DFT results

vdW-DF3-opt1 predicts that rhombohedral SrIrRh2Ga4 (space group R-3m) has a density of states within about 0.2 eV of the Fermi energy of 0.405 states/eV per atom.